First-principles data

MgO (space group Fm-3m), Bi on Mg's site by DD-RSH-CAM → distance from the Bi atom to its nearest neighbour, O (charge 0) 2.31 Å, displacement of the Bi atom from the lattice site (charge 0) 0.01 Å, distance from the Bi atom to its nearest neighbour, O (charge -1) 2.39 Å, displacement of the Bi atom from the lattice site (charge -1) 0.01 Å